DFT results

| crystal | symmetry | functional | result | measured |
|---|---|---|---|---|
| LaIrAs | I41md, no. 109 | DFT-PBEsol | electrical resistivity of a square nanowire 8 nm wide at 300 K 148.4 micro-ohm cm | - |
| BiBr3 | P21/c, no. 14 | r2SCAN+D4 | ΔHf -0.80 eV atom⁻¹ | formation enthalpy = -276 kJ/mol (298 K) |